compound & symmetry & system & theory & remark & isotropic hyperfine parameter A_iso of ¹⁴N [MHz] & axial part b of the ¹⁴N hyperfine interaction (A∥ = a_iso + 2b) [MHz] & ¹⁴N nuclear quadrupole coupling constant [MHz] & N↑ − N↓ in the atom's Voronoi cell [electrons] \\
\hline
wurtzite AlN & P63mc & Y on Al's site next to a vacancy of N, charge +2, spin 1/2, about Cs symmetry, nucleus: N with 4 Al at 1.84 to 1.92 Å, 1.84 Å from the atom with the most spin, mean of 2 alike & PBEsol on HSE06 geometries & - & 6.96 & 1.91 & 0.45 & 0.038 \\
wurtzite gallium nitride & P63mc, no. 186 & Au incorporated on the Ga sublattice (Au_Ga), charge +1, spin 3/2, about C3v symmetry, nucleus: N with 4 Ga at 1.94 to 1.95 Å, 4.92 Å from the atom with the most spin, mean of 3 alike & DD-PBE0 on HSE06 geometries & - & 0.83 & 0.49 & 0.17 & 0.025 \\
BN (boron nitride) & F-43m, no. 216 & H–Si complex (H_i–Si_B), charge +1, spin 1/2, about C3v symmetry, nucleus: N with 4 B at 1.56 to 1.60 Å and 1 H at 1.79 Å, 1.79 Å from the atom with the most spin, mean of 3 alike & PBEsol on HSE06 geometries & this charge is never the stable one & 16.4 & 3.15 & -0.40 & 0.053 \\